With rev-vdW-DF2, we obtain for AlI$_4$* dissociating to AlI$_3$* + I* on Al/Cu-terminated θ-CuAl$_2$(101) (remark: this method missed its lab check) an energy barrier for the surface reaction from the adsorbed initial state of 0.29 eV.
Calculations on the reaction Co(iPr-amd)2* → Co(CH3CH(CH3)NC(CH3)NC(CH3)CH3)(iPr-amd)* + H* on Co/Si-terminated CoSi(100) precovered with 20.5 Co per nm² (1.56 nm² cell, iPr-amd: N,N'-diisopropylacetamidinate) with RPBE//rev-vdW-DF2 (remark: may include the slab's own magnetism; may be bound too weakly, as this method favours another spin) yield an energy barrier for the surface reaction from the adsorbed initial state of 1.00 eV, an E$_{TS}$ − E(gas-phase reactant) of 0.52 eV and a transition-state destabilisation relative to the clean surface, both energies referenced to the gas (positive = less stable) of -0.07 eV.
Calculations on the reaction Co(iPr-dad)2* → Co(CH3CH(CH3)NCHCNCH(CH3)CH3)(iPr-dad)* + H* on Si-terminated CoSi2(111) precovered with 16.1 Si per nm² (1.49 nm² cell, iPr-dad: 1,4-diisopropyl-1,4-diazabutadiene) with RPBE//rev-vdW-DF2 (remark: the barrier may be too high, as the path starts above the reactants' lowest state; the reactant is unbound in this method, so this means little) yield an energy barrier for the surface reaction from the adsorbed initial state of 1.27 eV.
Calculations on *SiH$_4$ → *SiH$_3$ + *H on Mo(321) predosed with silicon to 5.4 atoms nm⁻² (1.11 nm² of surface per periodic cell) with r2SCAN+rVV10//rev-vdW-DF2 (remark: the same calculation in rev-vdW-DF2 missed its lab check on clean surfaces' barriers; an adsorbed state may be short-lived; it may split as it lands) yield an energy barrier for the surface reaction from the adsorbed initial state of 0.01 eV.
With rev-vdW-DF2, we obtain for the splitting of adsorbed C2 into 2 adsorbed carbon atoms on the aluminum-terminated (100) face of NiAl (remark: this method missed its lab check; the saddle has no imaginary mode on a rigid slab) an energy barrier for the surface reaction from the adsorbed initial state of 2.06 eV.
Calculations on H transfer to the surface (SiH$_3$N(CH$_3$)$_2$* → SiH$_2$N(CH$_3$)$_2$* + H*) on the Si-terminated (112) slab of tetragonal WSi$_2$ with a preadsorbed W layer of 18.5 atoms nm⁻² (1.24 nm² of surface per periodic cell) with rev-vdW-DF2 (remark: this method missed its lab check on clean surfaces' barriers; a pose with a barely broken bond is lower; an adsorbed state may be short-lived; it may split as it lands; the saddle has no imaginary mode on a rigid slab; the layer is metastable) yield an energy barrier for the surface reaction from the adsorbed initial state of 0.16 eV.
With r2SCAN+rVV10//rev-vdW-DF2, we obtain for Ta(CH$_3$O)$_3$(NH$_3$)* + CH$_3$O* formation from Ta(CH$_3$O)$_4$(NH$_3$)* on the (10-11) plane of ε-TaN with a terminating N layer (remark: the same calculation in rev-vdW-DF2 missed its lab check; the barrier may be too low, as DFT didn't follow the whole path) an energy barrier for the surface reaction from the adsorbed initial state of 0.41 eV.
With optB88-vdW//rev-vdW-DF2, we obtain for Ir(acac)(CO)$_2$* → Ir(CO)$_2$* + acac* on Ir(111) with 7.4 O per nm² preadsorbed (1.61 nm² cell, acac: acetylacetonate) (remark: the same calculation in rev-vdW-DF2 missed its lab check on clean surfaces' barriers; the barrier may be far too high, as the path may not begin at the reactant's lowest pose; DFT didn't follow the whole path) an energy barrier for the surface reaction from the adsorbed initial state of 1.53 eV, an E$_{TS}$ − E(gas-phase reactant) of -0.33 eV and a transition-state destabilisation relative to the clean surface, both energies referenced to the gas (positive = less stable) of 1.45 eV.
Calculations on the reaction TiI4* → TiI3* + I* on Al-terminated γ-TiAl(110) precovered with 17.5 Al per nm² (1.37 nm² of surface per periodic cell) with r2SCAN+rVV10//rev-vdW-DF2 (remark: the same calculation in rev-vdW-DF2 missed its lab check on clean surfaces' barriers; the energy of spin polarization is rev-vdW-DF2's; an adsorbed state may be short-lived; it may split as it lands; the slab's lower magnetic state isn't used; DFT didn't follow the whole path) yield an energy barrier for the surface reaction from the adsorbed initial state of 0.06 eV.
With optB88-vdW//rev-vdW-DF2, we obtain for the reaction Ru(C6H6)(chd)* → Ru(C6H6)* + chd* on Ru(0001) precovered with 7.5 CO per nm² (1.59 nm² cell, chd: 1,3-cyclohexadiene) (remark: the same calculation in rev-vdW-DF2 missed its lab check on clean surfaces' barriers; the barrier may be too high, as the path starts above the reactants' lowest state; the path may rise further; only an estimate, as no saddle converged) an energy barrier for the surface reaction from the adsorbed initial state of 2.16 eV.
Calculations on the dissociation of adsorbed CH$_3$N(CH)CH$_2$ into adsorbed CH$_3$NCH$_2$ and CH on the Al-terminated Ni$_2$Al$_3$(10-11) surface with rev-vdW-DF2 (remark: this method missed its lab check) yield an energy barrier for the surface reaction from the adsorbed initial state of 1.03 eV.
Calculations on H elimination from adsorbed SiH$_2$Cl$_2$ to adsorbed SiHCl$_2$ on Si-terminated IrSi(011) (lattice axes b < a < c) carrying 19.1 Ir/nm² (1.57 nm² of surface per periodic cell) with RPBE//rev-vdW-DF2 (remark: the surface itself rearranges; it may split as it lands; the saddle is mainly another motion than the bond's breaking; the reactant is unbound in this method, so this means little) yield an energy barrier for the surface reaction from the adsorbed initial state of 0.21 eV.
With optB88-vdW//rev-vdW-DF2, we obtain for the surface reaction CH$_3$CH$_2$I* → CH$_3$CHI* + H* over Rh(111) at a Me-amd coverage of 2.5 per nm² (1.57 nm² cell, Me-amd: N,N'-dimethylacetamidinate) (remark: the same calculation in rev-vdW-DF2 missed its lab check on clean surfaces' barriers; the barrier may be too high, as the path starts above the reactants' lowest state) an energy barrier for the surface reaction from the adsorbed initial state of 1.24 eV and a reverse activation barrier from the separately adsorbed products of 0.58 eV.
Calculations on the reaction cyclo[CH(Si)CHCHCHCH]* → (Cp)* + Si* on Si/Ti-terminated Ti5Si3(0001) with RPBE//rev-vdW-DF2 (remark: the program warned about an electronic state) yield an energy barrier for the surface reaction from the adsorbed initial state of 0.03 eV.
With rev-vdW-DF2, we obtain for SiH$_3$Cl* → SiH$_3$* + Cl* on Ni/Si-terminated NiSi(111) with 1.9 acac per nm² (1.54 nm² cell, acac: acetylacetonate) (remark: this method missed its lab check on clean surfaces' barriers; getting through the layer probably has a higher barrier) an energy barrier for the surface reaction from the adsorbed initial state of 0.16 eV, a reverse activation barrier from the separately adsorbed products of 1.25 eV and an E$_{TS}$ − E(gas-phase reactant) of -0.30 eV.
Calculations on the reaction Si3H8* → SiH3SiHSiH3* + H* on Si-terminated C54-TiSi2(111) precovered with 10.3 CH3 per nm² (1.36 nm² cell) with rev-vdW-DF2 (remark: this method missed its lab check on clean surfaces' barriers; the surface itself rearranges; it may split as it lands; the layer has a lower arrangement that the search missed; the layer rearranges into a lower form than its reference; may include a further rebuilding of the surface; the barrier may be too low, as DFT didn't follow the whole path) yield an energy barrier for the surface reaction from the adsorbed initial state of 1.65 eV.
Calculations on the reaction (Cp)* → CHCHCHCHCH* on Al/Ru-terminated RuAl(110) with rev-vdW-DF2 (remark: this method missed its lab check) yield an energy barrier for the surface reaction from the adsorbed initial state of 0.91 eV.
With RPBE//rev-vdW-DF2, we obtain for the formation of Mo(NH)* and HCl* from Mo(HCl)(NH)* on the Mo/N-terminated (001) facet of β-phase Mo$_2$N an energy barrier for the surface reaction from the adsorbed initial state of 0.43 eV.
Calculations on SiH$_2$Cl$_2$(ads) → SiHCl$_2$(ads) + H(ads) over Si-precovered (14.4 per nm²) Ru/Si-terminated RuSi(110) of the CsCl type (0.97 nm² of surface per periodic cell) with r2SCAN+rVV10//rev-vdW-DF2 (remark: the same calculation in rev-vdW-DF2 missed its lab check on clean surfaces' barriers) yield an energy barrier for the surface reaction from the adsorbed initial state of 0.83 eV and an E$_{TS}$ − E(gas-phase reactant) of 0.45 eV.
Calculations on the reaction Pt(CH3)3(Cp)* → Pt(CH3)2(Cp)* + CH3* on Si-terminated PtSi(011) (axes b < a < c) precovered with 3.8 CH3 per nm² (1.58 nm² of surface per periodic cell) with rev-vdW-DF2 (remark: this method missed its lab check on clean surfaces' barriers; the saddle is mainly another motion than the bond's breaking) yield an energy barrier for the surface reaction from the adsorbed initial state of 0.81 eV and an E$_{TS}$ − E(gas-phase reactant) of -0.76 eV.
With rev-vdW-DF2, we obtain for surface reaction C$_2$H$_5$* → CH$_3$* + CH$_2$* over Al-terminated D0_23-ZrAl$_3$(110) (remark: this method missed its lab check) an energy barrier for the surface reaction from the adsorbed initial state of 1.77 eV.
Calculations on the reaction CH2C* → CHC* + H* on Al-terminated Al3Ti(110) precovered with 10.7 C per nm² (1.4 nm² cell) with optB88-vdW//rev-vdW-DF2 (remark: the same calculation in rev-vdW-DF2 missed its lab check on clean surfaces' barriers; the surface itself rearranges; the layer rearranges into a lower form than its reference; the layer has a lower arrangement that the search missed; counts from the reactant's rearranged layer; may include a further rebuilding of the surface) yield an energy barrier for the surface reaction from the adsorbed initial state of 0.63 eV.
With optB88-vdW//rev-vdW-DF2, we obtain for the reaction Si(CH3)2(OCH(CH2N(CH3)2)(CH3))* → dmap* + Si(CH3)2* on Ni(111) (dmap: 1-dimethylamino-2-propoxide) (remark: the same calculation in rev-vdW-DF2 missed its lab check) an energy barrier for the surface reaction from the adsorbed initial state of 0.82 eV.
With RPBE//rev-vdW-DF2, we obtain for adsorbed CH$_2$C(CH$_2$)NH$_2$ → adsorbed CH$_2$C(CH$_2$)NH + adsorbed H on η2-CuAl(001) with Al/Cu termination, lattice axes labelled so that b < c < a an energy barrier for the surface reaction from the adsorbed initial state of 1.23 eV.
With rev-vdW-DF2, we obtain for the reaction Ti(HN(CH3)2)(N(CH3)2)2CpN* → Ti(N(CH3)2)2CpN* + HN(CH3)2* on N/Ti-terminated TiN(100) (remark: this method missed its lab check; only an estimate, as no saddle converged) an energy barrier for the surface reaction from the adsorbed initial state of 0.27 eV.
With optB88-vdW//rev-vdW-DF2, we obtain for the reaction SiOC(CH3)(CHC(CH3)(O))* → acac* + Si* on Sc/Si-terminated ScSi(010) (axes c < a < b) (acac: acetylacetonate) (remark: the same calculation in rev-vdW-DF2 missed its lab check) an energy barrier for the surface reaction from the adsorbed initial state of 0.19 eV.
With optB88-vdW//rev-vdW-DF2, we obtain for the reaction Hf(CH2)(CH3)* → Hf(CH3)* + CH2* on Si-terminated HfSi(210) (axes b < c < a) (remark: the same calculation in rev-vdW-DF2 missed its lab check) an energy barrier for the surface reaction from the adsorbed initial state of 1.14 eV.
Calculations on the reaction MoH2(cyclo[CCHCHCHCH])(Cp)* → MoH2(Cp)* + cyclo[CCHCHCHCH]* on Mo/Si-terminated tetragonal MoSi2(110) with r2SCAN+rVV10//rev-vdW-DF2 (remark: the same calculation in rev-vdW-DF2 missed its lab check; an adsorbate's ring lies on the surface, and has nearly left its metal) yield an energy barrier for the surface reaction from the adsorbed initial state of 1.75 eV.
With RPBE//rev-vdW-DF2, we obtain for NbF$_5$* → NbF$_4$* + F* on the Si-terminated NbSi$_2$(10-12) surface with 3.3 N(CH$_3$)$_2$/nm² preadsorbed (1.53 nm² of surface per periodic cell) (remark: the surface itself rearranges; an adsorbed state may be short-lived; the search may have missed a lower arrangement of the layer; the reactant is unbound in this method, so this means little; the top lies below the separated reactants or products) an energy barrier for the surface reaction from the adsorbed initial state of -0.02 eV.